Calculations on MgTiN2 (space group Pnma, no. 62) with r2SCAN yield an electron effective mass for density of states calculations of 1.2 m_e, an effective conduction band density of states (300 K) of 3.2e+19 cm^-3, an energy separation between the two lowest conduction bands of 0.27 eV, an effective mass of a hole (m*h) of 0.41 m_e, a m*_DOS,h of 0.48 m_e and a NV (300 K) of 8.5e+18 cm^-3.
Calculations on YSc2In (space group P4/mmm, no. 123) with r2SCAN yield an unscreened intraband plasma energy of 2.69 eV, a minimum principal-axis bare plasma energy ħω_p,min of 2.46 eV, a lowest plasmon frequency of 12.93 eV, a plasmonic FOM (−Re ε/Im ε) at 633 nm of 0.49, a solar energy absorption of an opaque layer of 44 % and a VLT (10 nm film) of 38 %.
Calculations on CoCrRuO6 (space group P4_2nm, no. 102) with r²SCAN+U yield an O 2p orbital occupancy per atom of 4.8 and an occupied O 2p band center relative to the Fermi level of -4.13 eV.
Calculations on BaCu2Zn (space group R-3m) with r2SCAN yield a modulus of the copper nuclear quadrupole coupling e²Qq/h of 36.5 MHz, a position of the highest-frequency peak in the copper NQR spectrum of 18.3 MHz, a Vzz at the Zn nucleus of 8.65 ×10²¹ V/m², an asymmetry parameter η of the Zn EFG tensor of 0.00, a modulus of the zinc nuclear quadrupole coupling e²Qq/h of 25.5 MHz and a position of the highest-frequency peak in the zinc NQR spectrum of 7.65 MHz.
With r2SCAN, we obtain for BaCu2HfS4 (space group I222, no. 23) a calculated minimum direct energy gap of 1.81 eV and a calculated Eg (with SOC) of 1.60 eV.
With HSE06, we obtain for Cs2LiNiBr6 (space group P-3m1) a largest magnitude of the magnetisation integrated over one Ni-centred atomic sphere of 1.43 μB.
Calculations on LiAc2IrO6 (space group P2_1/c, no. 14) with r2SCAN yield a NN Ir–O separation of 1.95 angstrom, a NN Li–O separation of 2.06 angstrom and a NN Ac–O separation of 2.55 angstrom.
Calculations on RhSnS3 (space group P2_1/m, no. 11) with HSE06 yield a calculated Eg (with SOC) of 0.00 eV.
Calculations on AgAl5 (space group Pmmm, no. 47) with r2SCAN yield an unscreened intraband plasma energy of 9.63 eV, a minimum principal-axis bare plasma energy ħω_p,min of 8.67 eV, a lowest plasmon frequency of 15.62 eV, a plasmonic FOM (−Re ε/Im ε) at 633 nm of 1.3, a solar energy absorption of an opaque layer of 14 % and a VLT (10 nm film) of 10 %.
With r2SCAN, we obtain for Sc4MgRh5 (space group P4/mmm, no. 123) an interband imaginary permittivity ε″ at 3 eV of 7.3 and an interband imaginary permittivity ε″ at 5 eV of 13.
With r²SCAN+rVV10, we obtain for Tl2MnUTe4 (space group P2/m, no. 10) a U 5f orbital occupancy per atom of 3.0, an occupied U 5f band center relative to the Fermi level of -1.06 eV, a Te 5s orbital occupancy per atom of 1.7, an occupied Te 5s band center relative to the Fermi level of -11.14 eV, a Te 5p orbital occupancy per atom of 4.4 and an occupied Te 5p band center relative to the Fermi level of -2.66 eV.
Calculations on Sc8Co2Ag (space group Imm2, no. 44) with r2SCAN yield a mean atoms-in-molecules (AIM) charge on Sc of 1.21 e, a mean atoms-in-molecules (AIM) charge on Co of -3.34 e and a mean atoms-in-molecules (AIM) charge on Ag of -2.98 e.